| Crystal | Case | Theory | Remark | Initial-state Zn 1s binding-energy shift (relative to its element's mean in the defect-free film) [eV] | Initial-state Zn 1s binding-energy shift (relative to the same atom without the defect) [eV] |
|---|---|---|---|---|---|
| amorphous In-Zn oxide (In:Zn = 1:3) | Zn atom (bonded to 4 O; 3.88 Å from the defect) at an O vacancy with one H 3.7 Å away (charge -1; as H on metal; the missing O was bonded to 4 Zn; the metals nearest to the vacant site are Zn at 1.3 Å, Zn at 1.7 Å, Zn at 1.7 Å, Zn at 2.8 Å and In at 3.3 Å) | r2SCAN | not checked against measurements; a learned potential made the glass; it may ionize in a larger cell; metals trap two of the electrons, and in HSE06 such forms are almost never as stable as charge +1; includes a lasting rearrangement of the glass; without the cell's charged background, about 0.2 eV higher per unit of positive charge; with the core hole its sign may differ | 0.21 | -0.12 |
| amorphous Ga-Zn-O with Ga:Zn = 1:5 | Zn atom (bonded to 3 O; to 5 O without the defect; 3.62 Å from the defect) at an O vacancy holding two H (charge +2; as one H on metal and a hydroxyl; the missing O was bonded to 2 Ga and 1 Zn; nearest metals Ga at 1.7 Å, Zn at 2.0 Å, Ga at 2.9 Å, Zn at 3.0 Å and Ga at 3.3 Å) | r2SCAN | not checked against measurements; a learned potential made the glass; without the cell's charged background, about 0.2 eV higher per unit of positive charge; with the core hole its sign may differ | 0.98 | 0.69 |
| amorphous Ga-Zn-O with Ga:Zn = 1:2 | Zn atom (with a share of the trapped electrons; neighbours O at 1.93, 2.03 and 2.07 Å; nearest metal Zn at 2.40 Å; 1.83 Å from the defect) at an O vacancy (charge 0; the missing O was bonded to 1 Ga and 3 Zn; nearest metals Zn at 1.7 Å, Zn at 1.8 Å, Zn at 1.9 Å, Ga at 3.0 Å and Zn at 3.2 Å) | r2SCAN | not checked against measurements; a learned potential made the glass; includes a lasting rearrangement of the glass; with the core hole its sign may differ | 0.58 | 0.34 |
| amorphous In-Zn-O with In:Zn = 1:5 | Zn atom (bonded to 4 O; 2.54 Å from the defect) at an O vacancy holding two H (charge 0; as two H on metals; the missing O was bonded to 2 In and 2 Zn; nearest metals Zn at 1.9 Å, In at 2.2 Å, In at 2.5 Å, Zn at 2.7 Å and Zn at 3.6 Å) | r2SCAN | not checked against measurements; a learned potential made the glass; with the core hole its sign may differ | 0.13 | 0.17 |